First-principles data

| formula | symmetry | system | functional | remark | electron band mass [m0] | measured |
|---|---|---|---|---|---|---|
| Sc2InAlO6 | R3, #146 | - | PBE | - | 0.52 | - |
| Ge4SSe7 | C2, #5 | - | PBE+D3(BJ) | - | 1.21 | - |
| copper(I) chromite (CuCrO2) | C2/m, #12 | +1% biaxial strain in the (001) plane | PBEsol | - | 0.87 | - |
| La2ScAlO6 | P4/mmm, #123 | - | PBE | - | 0.66 | - |
| In2AlP2As | P3m1 | -1.5% biaxial strain in the (0001) plane | LDA | - | 0.07 | - |
| K2CuAsCl6 | Fm-3m, #225 | - | rev-vdW-DF2 | - | 0.35 | - |
| AlN | Fm-3m | - | r²SCAN | - | 0.39 | - |
| SnSiO4 | Pmn21, #31 | +1% biaxial strain in the (001) plane | PBE+D3 | - | 0.27 | - |
| CaSrZr2O6 | P4/mmm, #123 | at 3 GPa | PBE | - | 0.51 | - |
| LuNaSSe | I41md, #109 | - | PBE+rVV10L | - | 0.37 | - |
| anatase titania | I41/amd, #141 | -1.2% biaxial strain in the (001) plane | GFN1-xTB (tight binding) | doubtful | 1.01 | unstrained TiO2 (anatase, I41/amd): electron mass 1 m_e (approximate) |
| NaLiTa2O6 | R3, #146 | - | PBEsol | doubtful | 0.84 | - |
| GeC3O8 | C2, #5 | +3% uniaxial strain along [100] | mBJ | - | 1.04 | - |
| Ba2SrTi3O9 | P4mm | - | PBEsol | - | 0.58 | - |
| nitratine (nitrate of soda) | R-3c, #167 | at 2 GPa | r²SCAN | - | 2.64 | - |
| Cs2AgYF6 | Fm-3m | on the lattice of Cs2NaYF6 | rev-vdW-DF2 | - | 0.46 | - |
| In3GaSe4 | P3m1, #156 | - | PBE+D3(BJ) | - | 0.08 | - |
| magnesium metagermanate (MgGeO3) | C2/m, #12 | -3% biaxial strain in the (001) plane | PBEsol | - | 0.33 | - |
| AuAlSe2 | Pmn21 | - | PBE+D3(BJ) | doubtful: the k-points may have missed a band edge, or a crossing of bands | 0.42 | - |
| ScSn2NbO6 | P4/mmm, #123 | - | PBEsol | doubtful | 0.42 | - |
| lead(II) selenide (PbSe) | - | freestanding sheet | revPBE | - | 0.12 | - |
| SnSi4C5 | P3m1, #156 | - | PBE+D3(BJ) | - | 0.35 | - |
| InGaS2 | - | freestanding sheet, on the lattice of InGaSe2 | PW91 | - | 0.20 | - |
| Hg2ZnTe3 | C2, #5 | +2% biaxial strain in the (001) plane, other dimensions held | GLLB-SC | - | 0.32 | - |